[HSE06] barium metasilicate [P2_12_12_1, #19], Se on the O site (Se_O) (site 2 of 3), substitution level 1/24: calculated widest band gap in the vicinity of the Fermi level = 5.266 eV, calculated gap between the highest occupied and lowest unoccupied levels = 5.266 eV